{"compound": "B2 AuZn", "space_group": "Pm-3m, #221", "system": "+1.5% [001]/[110] shear strain", "method": "DFT-PBE", "remark": "without LO-TO splitting", "maximum zone-center phonon frequency (no LO-TO splitting) [1/cm]": 135}
{"compound": "O10Ta3V", "space_group": "Pm, #6", "method": "DFT (r2SCAN)", "computed direct band gap [eV]": 1.978}
{"compound": "HfSe2", "space_group": "P21/c", "system": "-2% biaxial strain in the (100) plane", "method": "DFT-PBE", "strain energy Es [meV/atom]": 8.633, "average in-plane stress (σxx + σyy)/2 (tensile > 0) [GPa]": -2.950}
{"compound": "Al3As2P", "space_group": "Imm2, #44", "method": "DFT-PBE", "polycrystalline longitudinal sound velocity [km s⁻¹]": 6.330, "polycrystalline shear wave velocity [km s⁻¹]": 3.627, "elastic Debye temperature θD [K]": 424.2}